Q: What does B3LYP+D3(BJ)-ATM give for Ga6As2SbP3 [Cm, no. 8] (remark: doubtful: it includes the strain energy of another functional's geometry)?
A: The energy relative to the composition-weighted average of Ga3AsSb2 and Ga3AsP2 in their Cmc21 forms is 26.06 meV per atom.